Simulation summary

r2SCAN gives CoNi2Al3Si4 in I4/mmm, no. 139 a net magnetic moment μ of 0.00 μB per atom.